{"compound": "Ti3FePd2Al3", "space_group": "P-62m", "method": "r2SCAN", "volume-normalised absorption cross-section of a small spherical particle in water over 400–700 nm [μm²/μm³]": 12, "volume-normalised absorption cross-section of a small spherical particle in water over 700–1350 nm [μm²/μm³]": 4.4}
{"compound": "Mg2Ru5SiP2", "space_group": "P4/mbm", "method": "r2SCAN", "volume-normalised absorption cross-section of a small spherical particle in water over 400–700 nm [μm²/μm³]": 13, "volume-normalised absorption cross-section of a small spherical particle in water over 700–1350 nm [μm²/μm³]": 8.3}
{"compound": "Au2Ge3", "space_group": "P63/mmc", "method": "r2SCAN", "volume-normalised absorption cross-section of a small spherical particle in water over 400–700 nm [μm²/μm³]": 12, "volume-normalised absorption cross-section of a small spherical particle in water over 700–1350 nm [μm²/μm³]": 2.7}
{"compound": "Y2Cu6Ga", "space_group": "P-3m1", "method": "r2SCAN", "volume-normalised absorption cross-section of a small spherical particle in water over 400–700 nm [μm²/μm³]": 25, "volume-normalised absorption cross-section of a small spherical particle in water over 700–1350 nm [μm²/μm³]": 3.4}
{"compound": "BaPt2Al", "space_group": "Pmmn", "method": "r2SCAN", "volume-normalised absorption cross-section of a small spherical particle in water over 400–700 nm [μm²/μm³]": 19, "volume-normalised absorption cross-section of a small spherical particle in water over 700–1350 nm [μm²/μm³]": 5.2}
{"compound": "TmCd3", "space_group": "Cmcm", "method": "r2SCAN", "volume-normalised absorption cross-section of a small spherical particle in water over 400–700 nm [μm²/μm³]": 18, "volume-normalised absorption cross-section of a small spherical particle in water over 700–1350 nm [μm²/μm³]": 5.0}
{"compound": "PdPtCu", "space_group": "I4mm", "method": "r2SCAN", "volume-normalised absorption cross-section of a small spherical particle in water over 400–700 nm [μm²/μm³]": 17, "volume-normalised absorption cross-section of a small spherical particle in water over 700–1350 nm [μm²/μm³]": 3.2}
{"compound": "Ca3Ni3Si2", "space_group": "Pnma", "method": "r2SCAN", "volume-normalised absorption cross-section of a small spherical particle in water over 400–700 nm [μm²/μm³]": 31, "volume-normalised absorption cross-section of a small spherical particle in water over 700–1350 nm [μm²/μm³]": 6.3}
{"compound": "CaMgSn6", "space_group": "P4/mmm", "method": "r2SCAN", "volume-normalised absorption cross-section of a small spherical particle in water over 400–700 nm [μm²/μm³]": 8.5, "volume-normalised absorption cross-section of a small spherical particle in water over 700–1350 nm [μm²/μm³]": 1.3}
{"compound": "MgNiAl3", "space_group": "P21/m", "method": "r2SCAN", "volume-normalised absorption cross-section of a small spherical particle in water over 400–700 nm [μm²/μm³]": 11, "volume-normalised absorption cross-section of a small spherical particle in water over 700–1350 nm [μm²/μm³]": 3.7}
{"compound": "Sc3CSb", "space_group": "Cmmm", "method": "r2SCAN", "volume-normalised absorption cross-section of a small spherical particle in water over 400–700 nm [μm²/μm³]": 13, "volume-normalised absorption cross-section of a small spherical particle in water over 700–1350 nm [μm²/μm³]": 7.5}
{"compound": "Mg5AgIn2Ga2", "space_group": "P4/mbm", "method": "r2SCAN", "volume-normalised absorption cross-section of a small spherical particle in water over 400–700 nm [μm²/μm³]": 9.6, "volume-normalised absorption cross-section of a small spherical particle in water over 700–1350 nm [μm²/μm³]": 1.8}
{"compound": "La3N2Cl", "space_group": "P63/mmc", "method": "r2SCAN", "volume-normalised absorption cross-section of a small spherical particle in water over 400–700 nm [μm²/μm³]": 20, "volume-normalised absorption cross-section of a small spherical particle in water over 700–1350 nm [μm²/μm³]": 16}
{"compound": "SrCa2Mg", "space_group": "P4/mmm", "method": "r2SCAN", "volume-normalised absorption cross-section of a small spherical particle in water over 400–700 nm [μm²/μm³]": 59, "volume-normalised absorption cross-section of a small spherical particle in water over 700–1350 nm [μm²/μm³]": 6.8}
{"compound": "Sc2Ru3Al", "space_group": "Cmmm", "method": "r2SCAN", "volume-normalised absorption cross-section of a small spherical particle in water over 400–700 nm [μm²/μm³]": 16, "volume-normalised absorption cross-section of a small spherical particle in water over 700–1350 nm [μm²/μm³]": 6.9}
{"compound": "CoIrGe4", "space_group": "P4/mmm", "method": "r2SCAN", "volume-normalised absorption cross-section of a small spherical particle in water over 400–700 nm [μm²/μm³]": 18, "volume-normalised absorption cross-section of a small spherical particle in water over 700–1350 nm [μm²/μm³]": 5.4}
{"compound": "Hf3NiPd2Al3", "space_group": "P-62m", "method": "r2SCAN", "volume-normalised absorption cross-section of a small spherical particle in water over 400–700 nm [μm²/μm³]": 13, "volume-normalised absorption cross-section of a small spherical particle in water over 700–1350 nm [μm²/μm³]": 3.8}
{"compound": "NbRuRhAu", "space_group": "Pmmm", "method": "r2SCAN", "volume-normalised absorption cross-section of a small spherical particle in water over 400–700 nm [μm²/μm³]": 7.2, "volume-normalised absorption cross-section of a small spherical particle in water over 700–1350 nm [μm²/μm³]": 2.4}
{"compound": "Fe3Rh4Si", "space_group": "I4/mmm", "method": "r2SCAN", "volume-normalised absorption cross-section of a small spherical particle in water over 400–700 nm [μm²/μm³]": 10, "volume-normalised absorption cross-section of a small spherical particle in water over 700–1350 nm [μm²/μm³]": 5.1}
{"compound": "YScZn", "space_group": "P63/mmc", "method": "r2SCAN", "volume-normalised absorption cross-section of a small spherical particle in water over 400–700 nm [μm²/μm³]": 19, "volume-normalised absorption cross-section of a small spherical particle in water over 700–1350 nm [μm²/μm³]": 6.4}
{"compound": "CaPdAu", "space_group": "Imma", "method": "r2SCAN", "volume-normalised absorption cross-section of a small spherical particle in water over 400–700 nm [μm²/μm³]": 23, "volume-normalised absorption cross-section of a small spherical particle in water over 700–1350 nm [μm²/μm³]": 4.5}
{"compound": "Sc3In3TiSe8", "space_group": "R-3m", "method": "r2SCAN+rVV10", "volume-normalised absorption cross-section of a small spherical particle in water over 400–700 nm [μm²/μm³]": 7.9, "volume-normalised absorption cross-section of a small spherical particle in water over 700–1350 nm [μm²/μm³]": 3.2}
{"compound": "Sc2Mg2PdPt2Zn", "space_group": "P-4m2", "method": "r2SCAN", "volume-normalised absorption cross-section of a small spherical particle in water over 400–700 nm [μm²/μm³]": 30, "volume-normalised absorption cross-section of a small spherical particle in water over 700–1350 nm [μm²/μm³]": 3.6}
{"compound": "Hf2ZrCo", "space_group": "P4/mmm", "method": "r2SCAN", "volume-normalised absorption cross-section of a small spherical particle in water over 400–700 nm [μm²/μm³]": 14, "volume-normalised absorption cross-section of a small spherical particle in water over 700–1350 nm [μm²/μm³]": 5.0}
{"compound": "Sr4GaSn3", "space_group": "Pmm2", "method": "r2SCAN", "volume-normalised absorption cross-section of a small spherical particle in water over 400–700 nm [μm²/μm³]": 13, "volume-normalised absorption cross-section of a small spherical particle in water over 700–1350 nm [μm²/μm³]": 5.3}
{"compound": "Fe4Pd5Cu", "space_group": "P4/mmm", "method": "r2SCAN", "volume-normalised absorption cross-section of a small spherical particle in water over 400–700 nm [μm²/μm³]": 15, "volume-normalised absorption cross-section of a small spherical particle in water over 700–1350 nm [μm²/μm³]": 5.0}
{"compound": "Nb3PdCu", "space_group": "I4mm", "method": "r2SCAN", "volume-normalised absorption cross-section of a small spherical particle in water over 400–700 nm [μm²/μm³]": 10, "volume-normalised absorption cross-section of a small spherical particle in water over 700–1350 nm [μm²/μm³]": 4.0}
{"compound": "Pt12Zn3Ge", "space_group": "P4/mmm", "method": "r2SCAN", "volume-normalised absorption cross-section of a small spherical particle in water over 400–700 nm [μm²/μm³]": 11, "volume-normalised absorption cross-section of a small spherical particle in water over 700–1350 nm [μm²/μm³]": 4.2}
{"compound": "ThNi2", "space_group": "P6/mmm", "method": "r2SCAN", "volume-normalised absorption cross-section of a small spherical particle in water over 400–700 nm [μm²/μm³]": 13, "volume-normalised absorption cross-section of a small spherical particle in water over 700–1350 nm [μm²/μm³]": 3.8}
{"compound": "Pr3Ag4Sn4", "space_group": "Immm", "method": "r2SCAN", "volume-normalised absorption cross-section of a small spherical particle in water over 400–700 nm [μm²/μm³]": 12, "volume-normalised absorption cross-section of a small spherical particle in water over 700–1350 nm [μm²/μm³]": 4.9}
{"compound": "Ho2Ni2Pb", "space_group": "Cmmm", "method": "r2SCAN", "volume-normalised absorption cross-section of a small spherical particle in water over 400–700 nm [μm²/μm³]": 16, "volume-normalised absorption cross-section of a small spherical particle in water over 700–1350 nm [μm²/μm³]": 5.9}
{"compound": "ScZrCu10", "space_group": "Pmmm", "method": "r2SCAN", "volume-normalised absorption cross-section of a small spherical particle in water over 400–700 nm [μm²/μm³]": 20, "volume-normalised absorption cross-section of a small spherical particle in water over 700–1350 nm [μm²/μm³]": 4.3}